First-principles data

1. GeHfOs4Zn2 in P4/mmm: LDA D(E) averaged from about 0.2 eV below to about 0.2 eV above EF 0.833 states/eV per atom
2. Mo5Ni2 in C2/m: BEEF-vdW D(E) averaged from about 0.2 eV below to about 0.2 eV above EF 0.836 states/eV per atom
3. CoIr3Ge2 in P-6m2: LDA D(E) averaged from about 0.2 eV below to about 0.2 eV above EF 0.636 states/eV per atom
4. ordered In0.75Ga0.25P0.5Sb0.5 in Pm, in the In3GaAs2Sb2 lattice: PBEsol D(E) averaged from about 0.2 eV below to about 0.2 eV above EF 0.107 states/eV per atom
5. B19 IrW: r²SCAN+D3(BJ) D(E) averaged from about 0.2 eV below to about 0.2 eV above EF 0.584 states/eV per atom, average electron speed at the Fermi level 5.756 10⁵ m/s
6. EuRh2 in Fd-3m, -1.2% (001) biaxial strain: PBEsol+SOC D(E) averaged from about 0.2 eV below to about 0.2 eV above EF 2.427 states/eV per atom, maximum atom-resolved spin moment 6.360 μ_B, maximum magnitude of the site-projected orbital moment 0.642 μ_B
7. InPd5Zr in P4/mmm: HSE06 D(E) averaged from about 0.2 eV below to about 0.2 eV above EF 0.173 states/eV per atom, GH 58.72 GPa, E_Hill 154.8 GPa, elastic tensor component C11 203.4 GPa, elastic tensor component C12 104.0 GPa, elastic tensor component C13 120.9 GPa
8. Mg2OSc6 in Fm-3m, -3% (110) biaxial strain: HSE06 D(E) averaged from about 0.2 eV below to about 0.2 eV above EF 0.684 states/eV per atom, total energy per atom referenced to zero strain 18.69 meV/atom, mean biaxial stress (tension positive) -5.034 GPa